First-principles data

When the reaction O-H* + Si(OMe)4 + H2O → O-Si(OMe)3* + MeOH + H2O (first ligand exchange) on α-cristobalite SiO₂(101) with a single-silanol density of 4.9 nm⁻² (slab area 1.63 nm² per cell) is calculated with rev-vdW-DF2//r2SCAN+rVV10 (remark: not checked against measurements), the joint adsorption energy of both molecules before reaction, negative if bound is -1.75 eV, the overall reaction energy ΔE (isolated reactants → isolated products) is -0.66 eV, the energy of the separated products relative to the separated reactants for the best site identified is -0.80 eV, the ΔE (separated reactants → adsorbed products, before desorption) is -1.67 eV and the desorption energy of both products into the gas phase is 1.01 eV.
We ran DFT (PBEsol) on the band of the bend of OH bonded to two Zr (mixed with the antisymmetric Zr-O stretch of OH bonded to two Zr; symmetric Zr-O stretch of OH bonded to two Zr; the 4th highest in wavenumber of 4 such; 5 modes per cell) on hydroxylated monoclinic ZrO2(001), with 7.5 bridging OH per nm² (1.1 nm² cell) (remark: not checked against measurements; less sure, as it couples to atoms that were held) and found that its integrated IR absorption intensity per cell, polarised along the surface normal is 0.5 km/mol.
We ran HSE06-D3(BJ)//r2SCAN+rVV10 on the etch step F(g) → F (on the site's own Ge), with the surface's Ge-Si and Ge-F parted, and Si-F formed (the first reaction of F• near the Ge-Si back bond of (*Si)GeF3; once the site has reacted with 2 F2) on Si₀.₅Ge₀.₅(100) (2×1) reconstruction with one F on each atom of the dimers (at a site where one Ge atom starts bonded to F at 1.70, F at 1.75, F at 1.75, F at 2.28, Si at 2.37 Å, 1.22 nm² cell) (remark: not checked against measurements; one random arrangement of the alloy) and found that its reaction energy referenced to the separated reactants is -3.43 eV.
We ran HSE06 on r2SCAN+rVV10 geometries on P21/c-phase ZrO₂ with 3.12% of the cation sites taken by Y and 1.56% of the anion sites taken by H (no applied stress, one SQS realization with cell contents Zr₃₁YO₆₃H) (remark: not checked against measurements) and found that its energy relative to the polar orthorhombic Pca2_1 phase is -60.1 meV per formula unit.
We ran r2SCAN+rVV10 on Ta substituting for Mg (Ta_Mg) in ordered Mg₀.₅Zn₀.₅Se in P-4m2 (alloy with an ordered atomic arrangement) (remark: the spin is unsure) and found that its number of unpaired spins in charge state +3 is 0.0, its number of unpaired spins in charge state +2 is 1, its number of unpaired spins in charge state +1 is 2, its number of unpaired spins in charge state 0 is 3, its number of unpaired spins in charge state -1 is 2 and its μ_Ta in the PAW sphere at defect charge state q = +2 is 0.68 μ_B.
When Si on Ge's site next to a vacancy of Ge in rutile GeO2 in P42/mnm (charge -2, spin 1, about C1 symmetry, nucleus: Ge with 6 O at 1.85 to 1.91 Å, 1.91 Å from the atom with the most spin) is calculated with r2SCAN on HSE06 geometries, the ⁷³Ge quadrupolar coupling constant is 12.0 MHz and the Voronoi spin population of the atom is -0.009 electrons.
We ran transition-state theory with Eckart tunneling on ωB97M-V//ωB97X-D3(BJ) on the gas-phase protolysis Hf(CH3O)3I + HI → Hf(CH3O)2I2 + CH3OH (remark: this method missed its lab check on rates) and found that its common logarithm of the limiting high-pressure reaction probability per collision at 100 °C is -4.9, its common logarithm of the limiting high-pressure reaction probability per collision at 200 °C is -4.8, its common logarithm of the limiting high-pressure reaction probability per collision at 300 °C is -4.8 and its common logarithm of the limiting high-pressure reaction probability per collision at 400 °C is -4.7.
We ran r2SCAN + T-matrix on Fe at an interstitial site (Feᵢ) in wurtzite ZnO (+2 charge state with 4 unpaired e⁻) (remark: not checked against measurements; the defect's scattering is probably a little low; a charged defect's resonance can depend on the cell's size; leaves out scattering by the defect's spin or reorientation) and found that its lowest phonon resonance frequency (sharp or broad resonance) in the scattering phase shifts is 1.8 THz.